Computed values

## alpha-As2Te3 (C2/m), (100) surface, 7.0 Å film
BLYP results
EA: 3.8 eV

## GaN, (110) film, about 8 Å thick
LDA results
EA: 4.4 eV

## Sr3AlN3 (P63/m), (0001) surface, 8.0 Å film
PBEsol results
EA: 2.8 eV

## SnGeSiN4 (P21/m), (100) surface, 14.2 Å film
PBE+D3(BJ) results
EA: 4.7 eV

## α-PbF2 (Pnma), (010) surface, 7.7 Å film
PBEsol results
EA: 2.3 eV

## GaCsSe3 (#14), (010) surface, film thickness 6.4 Å
vdW-DF-cx results
EA: 2.0 eV

## IrSbTe (Pca21), (100) surface, 12.8 Å film
PBE results
EA: 4.5 eV

## Al3P2As (Imm2), (100) surface, 3.9 Å film
revPBE+D3(BJ) results
EA: 3.4 eV

## ordered AlAs0.25Sb0.75 (#160), (11-20) surface, film thickness 10.7 Å
PBE+D3(BJ) results
EA: 4.3 eV

## GaScO3 (#62), (001) surface, film thickness 5.0 Å
PBEsol results
EA: 3.6 eV

## SnMg2O4 (#55), (100) surface, film thickness 7.8 Å
PBE results
EA: 4.8 eV

## ZrSiO4 (I41/amd), (110) surface, 4.6 Å film
HSE06@PBE results
EA: 3.0 eV

## zincblende CdS, (110) surface, film thickness 8.2 Å
PW91 results
EA: 4.3 eV
measured: CdS (P63mc): electron affinity = 4.5 eV

## alpha-MgCl2, ultrathin sheet, 3 layers thick
LDA results
EA: 2.8 eV

## ordered Li2Ge0.5Si0.5S3 (#8), (010) surface, film thickness 5.9 Å
PBEsol results
EA: 3.4 eV

## ordered Ga0.4Al0.6Sb (#5), (100) surface, film thickness 19.4 Å
RPBE results
EA: 3.9 eV